First-principles data

* AsH3 on the (101) face of low-cristobalite SiO2 bearing 4.9 single silanol groups per nm², coverage 0.61 per nm², intact: r2SCAN+rVV10 shortest nonbonded distance from adsorbate As to surface H 2.59 Å, largest change in As-H bond length on adsorption -0.007 Å